Simulation summary

Compound  Symmetry  Theory  Reflectance (450 nm) [%]  Reflectance (550 nm) [%]  Reflectance (633 nm) [%]  Reflectance (650 nm) [%]
Hf2NiP  P21/m  r2SCAN meta-GGA  40  42  46  47
ScTaIr2  Pm  r2SCAN meta-GGA  50  52  55  56
Ca2YMg9  R-3m  r2SCAN meta-GGA  68  66  64  65
Ru2HfIn  P4/mmm  r2SCAN meta-GGA  46  45  44  44